DFT results

MgO, nitrogen replacing oxygen (N_O), charge -1, atom: Mg with 1 N at 2.05 Å and 5 O at 2.14 to 2.15 Å, 2.1 Å from the defect / r²SCAN ΔSCF (remark: such values missed their lab check, which had only other elements; the frozen core may make Mg's shifts 10 to 20% too large) / binding-energy shift of the Mg 2p photoemission peak from its position in the defect-free material: -1.03 eV / initial-state contribution to the Mg 2p core-level shift relative to the perfect crystal: -0.92 eV / ΔE_B(Mg 2p) due to final-state effects (vs. the pristine host): -0.11 eV